Simulation summary

## barium rhodium silicide BaRh3Si2 in Imma, No. 74
r2SCAN meta-GGA results
volumetric mass density: 8.11 g/cm3
energy above the convex hull of competing phases: -43 meV atom⁻¹
cohesive energy: 5.49 eV/atom
DOS(EF): 0.33 per eV per atom

## radium zirconium ruthenium oxide Ra4ZrRu3O12 in R-3m, No. 166
r2SCAN meta-GGA results
volumetric mass density: 8.45 g/cm3
energy above the convex hull of competing phases: -10 meV atom⁻¹
cohesive energy: 5.61 eV/atom

## yttrium molybdenum oxide Y2Mo3O12 in Pba2, No. 32
r2SCAN+U results
volumetric mass density: 3.86 g/cm3
energy above the convex hull of competing phases: 8 meV atom⁻¹
experimental value: Y2Mo3O12 (tetragonal, P-421m): density = 4.79 g/cm³

## Cu2BeSnSe4 in I-4
r2SCAN+rVV10 results
volumetric mass density: 5.57 g/cm3
energy above the convex hull of competing phases: 19 meV atom⁻¹
cohesive energy: 3.78 eV/atom

## Pd6Al5 intermetallic in Immm, No. 71
revTPSS results
volumetric mass density: 7.94 g/cm3
DOS(EF): 0.34 per eV per atom

## zinc tantalum oxide Zn3Ta2O8 in C2/c, No. 15
r2SCAN meta-GGA results
volumetric mass density: 7.14 g/cm3
energy above the convex hull of competing phases: 0 meV atom⁻¹
cohesive energy: 5.72 eV/atom

## platinum germanide Pt2Ge in I4/mmm, No. 139
r2SCAN meta-GGA results
volumetric mass density: 15.42 g/cm3
energy above the convex hull of competing phases: -33 meV atom⁻¹
cohesive energy: 5.51 eV/atom
DOS(EF): 0.25 per eV per atom

## CO2 in Pa-3, no spin
r2SCAN+rVV10 results
volumetric mass density: 1.81 g/cm3
cohesive energy: 5.85 eV/atom
experimental value: CO2 (dry ice, Pa-3): density = 1560 kg/m³

## lanthanum rhenium oxide La3Re2O9 in P-1, No. 2
r2SCAN meta-GGA results
volumetric mass density: 7.95 g/cm3
energy above the convex hull of competing phases: -3 meV atom⁻¹
cohesive energy: 6.64 eV/atom

## magnesium indium tin arsenide MgIn2SnAs4 in I-42m, No. 121
r2SCAN+rVV10 results
volumetric mass density: 5.03 g/cm3
energy above the convex hull of competing phases: 0 meV atom⁻¹
cohesive energy: 3.23 eV/atom

## garnet-type Mg3Al2Ge3O12
r2SCAN meta-GGA results
volumetric mass density: 4.41 g/cm3
energy above the convex hull of competing phases: 36 meV atom⁻¹
cohesive energy: 5.46 eV/atom

## TaON in P21/c, no spin
r2SCAN meta-GGA results
volumetric mass density: 8.98 g/cm3
cohesive energy: 7.28 eV/atom

## CsAg2In intermetallic in Pmmn, No. 59
r2SCAN meta-GGA results
volumetric mass density: 5.68 g/cm3
energy above the convex hull of competing phases: 47 meV atom⁻¹
cohesive energy: 2.29 eV/atom
DOS(EF): 0.41 per eV per atom

## Pt2In3 in P-3m1
r2SCAN meta-GGA results
volumetric mass density: 12.12 g/cm3
energy above the convex hull of competing phases: 14 meV atom⁻¹
cohesive energy: 4.30 eV/atom
DOS(EF): 0.21 per eV per atom

## BaGeSi3O9 in Ama2, No. 40
r2SCAN meta-GGA results
volumetric mass density: 4.09 g/cm3
energy above the convex hull of competing phases: 42 meV atom⁻¹
cohesive energy: 6.08 eV/atom

## Ag8Zn4In intermetallic in P-43m, No. 215
r2SCAN meta-GGA results
volumetric mass density: 9.38 g/cm3
energy above the convex hull of competing phases: 43 meV atom⁻¹
cohesive energy: 2.41 eV/atom
DOS(EF): 0.30 per eV per atom